First-principles data

Crystal	System	Method	Remark	Result
Sc-doped AlN (P63mc, 2.78% of Al sites substituted, 1.3×10²¹ cm⁻³)	neutral dopants in a periodic supercell, undoped r2SCAN lattice parameters, without SOC	LAK on r²SCAN geometries	not checked against measurements	dopant-induced VB edge shift (host-core reference) -0.047 eV; band-unfolding weight of the VBM state 99 %; fraction of the valence band edge state on scandium 1.2 %; CBM energy of the doped crystal relative to the pristine CBM, after alignment at the host cores 0.003 eV; band-unfolding weight of the CBM state 98 %; atom-projected weight of Sc at the conduction band edge E_C 0.7 %
β-Ga2O3:V (C2/m, [V] = 6.3×10²⁰ cm⁻³, on 1.67% of Ga sites)	uncharged dopants in a regular array, each next to 6 oxygen atoms, r2SCAN lattice as before doping, SOC ignored	LAK on r²SCAN geometries	not checked against measurements	dopant-induced VB edge shift (host-core reference) -0.006 eV; band-unfolding weight of the VBM state 100 %; fraction of the valence band edge state on vanadium 0.0 %; VB edge exchange splitting (minority spin minus majority spin) 0.001 eV; CBM energy of the doped crystal relative to the pristine CBM, after alignment at the host cores 0.045 eV; band-unfolding weight of the CBM state 98 %
InSb (F-43m) with Mg on 6.25% of the In sites (9.0×10²⁰ cm⁻³)	periodic array of neutral dopants, at the undoped r2SCAN+rVV10 lattice, no spin-orbit coupling	HSE06 on r²SCAN geometries	not checked against measurements	dopant-induced VB edge shift (host-core reference) 0.062 eV; band-unfolding weight of the VBM state 99 %; fraction of the valence band edge state on magnesium 0.4 %; CBM energy of the doped crystal relative to the pristine CBM, after alignment at the host cores 0.181 eV; band-unfolding weight of the CBM state 96 %; atom-projected weight of Mg at the conduction band edge E_C 0.8 %
2H-MoTe2 (P63/mmc) with Br on 2.08% of the Te sites (5.4×10²⁰ cm⁻³)	bulk layered crystal, periodic array of neutral dopants, at the undoped r2SCAN+rVV10 lattice, site symmetry m, no spin-orbit coupling	r²SCAN on r²SCAN+rVV10 geometries	not checked against measurements; another form is close in energy, and other methods may prefer it	dopant-induced VB edge shift (host-core reference) -0.018 eV; band-unfolding weight of the VBM state 98 %; fraction of the valence band edge state on bromine 0.2 %; VB edge exchange splitting (minority spin minus majority spin) 0.028 eV; CBM energy of the doped crystal relative to the pristine CBM, after alignment at the host cores -0.018 eV; band-unfolding weight of the CBM state 95 %
InAlP2 (P-4m2) with Zn on 12.5% of the In sites (1.4×10²¹ cm⁻³)	ordered alloy, periodic array of neutral dopants, at the undoped r2SCAN lattice, no spin-orbit coupling	r²SCAN	not checked against measurements	dopant-induced VB edge shift (host-core reference) 0.117 eV; band-unfolding weight of the VBM state 97 %; fraction of the valence band edge state on zinc 3.8 %; CBM energy of the doped crystal relative to the pristine CBM, after alignment at the host cores 0.118 eV; band-unfolding weight of the CBM state 100 %; atom-projected weight of Zn at the conduction band edge E_C 2.7 %
R3m-phase InGaZnO4 doped on the Ga site at La/(La + Ga) = 11.1 at.% (1.4×10²¹ La atoms/cm³)	gallium and zinc occupying different crystal layers, neutral dopant superlattice, r2SCAN cell parameters of the undoped host, SOC excluded	HSE06 on r²SCAN geometries	not checked against measurements	dopant-induced VB edge shift (host-core reference) 0.036 eV; band-unfolding weight of the VBM state 91 %; fraction of the valence band edge state on lanthanum 0.2 %; CBM energy of the doped crystal relative to the pristine CBM, after alignment at the host cores 0.146 eV; band-unfolding weight of the CBM state 90 %; atom-projected weight of La at the conduction band edge E_C 0.9 %
Si3Ge (P-4m2) with Pb on 3.12% of the Ge sites (3.8×10²⁰ cm⁻³)	ordered alloy, periodic array of neutral dopants, at the undoped r2SCAN lattice, no spin-orbit coupling	HSE06 on r²SCAN geometries	not checked against measurements	dopant-induced VB edge shift (host-core reference) 0.034 eV; band-unfolding weight of the VBM state 97 %; fraction of the valence band edge state on lead 2.8 %; CBM energy of the doped crystal relative to the pristine CBM, after alignment at the host cores -0.024 eV; band-unfolding weight of the CBM state 99 %; atom-projected weight of Pb at the conduction band edge E_C 2.6 %
BAs (F-43m) with Mg on 1.56% of the B sites (5.7×10²⁰ cm⁻³)	periodic array of neutral dopants, at the undoped r2SCAN lattice, no spin-orbit coupling	r²SCAN	not checked against measurements	dopant-induced VB edge shift (host-core reference) 0.177 eV; band-unfolding weight of the VBM state 78 %; fraction of the valence band edge state on magnesium 1.6 %; CBM energy of the doped crystal relative to the pristine CBM, after alignment at the host cores 0.035 eV; band-unfolding weight of the CBM state 97 %; atom-projected weight of Mg at the conduction band edge E_C 0.3 %
Zn2SnO4 (P4122) with Ta on 6.25% of the Zn sites (1.5×10²¹ cm⁻³)	periodic array of neutral dopants, site beside 6 O, at the undoped r2SCAN lattice, site symmetry 1, no spin-orbit coupling	TASK on r²SCAN geometries	not checked against measurements; its carriers are neither clearly free nor bound	dopant-induced VB edge shift (host-core reference) -0.104 eV; band-unfolding weight of the VBM state 83 %; fraction of the valence band edge state on tantalum 0.2 %; VB edge exchange splitting (minority spin minus majority spin) 0.006 eV
InP (F-43m) with As replacing 3.12% of the P atoms (6.1×10²⁰ cm⁻³)	neutral dopants in a periodic supercell, lattice constants fixed at the undoped r2SCAN+rVV10 values, without SOC	LAK on r²SCAN geometries	not checked against measurements	dopant-induced VB edge shift (host-core reference) 0.018 eV; band-unfolding weight of the VBM state 100 %; fraction of the valence band edge state on arsenic 3.1 %; CBM energy of the doped crystal relative to the pristine CBM, after alignment at the host cores 0.001 eV; band-unfolding weight of the CBM state 100 %; atom-projected weight of As at the conduction band edge E_C 1.3 %
Si-substituted diamond (Fd-3m, Si/(Si+C) = 1.56%, Si content 2.8×10²¹ cm⁻³)	neutral dopants in a periodic supercell, undoped r2SCAN lattice parameters, without SOC	HSE06 on r²SCAN geometries	not checked against measurements	dopant-induced VB edge shift (host-core reference) 0.123 eV; band-unfolding weight of the VBM state 94 %; fraction of the valence band edge state on silicon 3.3 %; CBM energy of the doped crystal relative to the pristine CBM, after alignment at the host cores -0.058 eV; band-unfolding weight of the CBM state 97 %; atom-projected weight of Si at the conduction band edge E_C 4.4 %
Ga-doped InP (F-43m, 6.25% of In sites substituted, 1.2×10²¹ cm⁻³)	neutral dopants in a periodic supercell, lattice constants fixed at the undoped r2SCAN+rVV10 values, without SOC	HSE06 on r²SCAN geometries	not checked against measurements	dopant-induced VB edge shift (host-core reference) -0.015 eV; band-unfolding weight of the VBM state 99 %; fraction of the valence band edge state on gallium 1.1 %; CBM energy of the doped crystal relative to the pristine CBM, after alignment at the host cores -0.052 eV; band-unfolding weight of the CBM state 99 %; atom-projected weight of Ga at the conduction band edge E_C 3.4 %
Te-doped AlP (F-43m, 6.25% of P sites substituted, 1.5×10²¹ cm⁻³)	neutral dopants in a periodic supercell, undoped r2SCAN lattice parameters, without SOC	TASK on r²SCAN geometries	not checked against measurements	dopant-induced VB edge shift (host-core reference) -0.075 eV; band-unfolding weight of the VBM state 99 %; fraction of the valence band edge state on tellurium 8.0 %; CBM energy of the doped crystal relative to the pristine CBM, after alignment at the host cores -0.166 eV; band-unfolding weight of the CBM state 99 %; atom-projected weight of Te at the conduction band edge E_C 4.2 %
diamond-structure Si (Fd-3m) in which O replaces 1.56% of the atoms (N_O = 7.7×10²⁰ cm⁻³)	non-SOC calculation, ordered array of charge-neutral dopants, local symmetry C_2v, undoped lattice constants from r2SCAN	LAK on r²SCAN geometries	not checked against measurements	dopant-induced VB edge shift (host-core reference) -0.075 eV; band-unfolding weight of the VBM state 83 %; fraction of the valence band edge state on oxygen 1.3 %; CBM energy of the doped crystal relative to the pristine CBM, after alignment at the host cores 0.007 eV; band-unfolding weight of the CBM state 78 %; atom-projected weight of O at the conduction band edge E_C 1.3 %
Ge-doped cubic BN (F-43m) with 1.56% of the B sites substituted (1.3×10²¹ cm⁻³)	neutral dopants in a periodic supercell, undoped r2SCAN lattice parameters, without SOC	LAK on r²SCAN geometries	not checked against measurements	dopant-induced VB edge shift (host-core reference) -0.037 eV; band-unfolding weight of the VBM state 99 %; fraction of the valence band edge state on germanium 0.3 %; CBM energy of the doped crystal relative to the pristine CBM, after alignment at the host cores -0.151 eV; band-unfolding weight of the CBM state 98 %; atom-projected weight of Ge at the conduction band edge E_C 6.2 %
heavily doped InGaZnO4 (R3m) in which 1.4×10²¹ vanadium atoms per cm³ replace 11.1% of the zinc atoms	gallium and zinc occupying different crystal layers, neutral dopant superlattice, r2SCAN cell parameters of the undoped host, SOC excluded	HSE06 on r²SCAN geometries	not checked against measurements	dopant-induced VB edge shift (host-core reference) -0.162 eV; band-unfolding weight of the VBM state 64 %; fraction of the valence band edge state on vanadium 0.5 %; CBM energy of the doped crystal relative to the pristine CBM, after alignment at the host cores -0.134 eV; band-unfolding weight of the CBM state 99 %; atom-projected weight of V at the conduction band edge E_C 0.6 %